DFT results

Task: estimate the r²SCAN+rVV10 result for the reaction GeH2(g) + H* → GeH3* (insertion in a surface bond) at a surface Si atom on Si(110) surface covered with adsorbed hydrogen (1.25 nm² surface cell).
Answer: R(Ge-Si) in the transition-state geometry, new bond 2.41 Å, R(Ge-H) in the transition-state geometry, new bond 1.69 Å, TS bond length of the Si–H bond that is cleaved 1.86 Å and lower bound on ν$_{imag}$ at the transition state 358 cm-1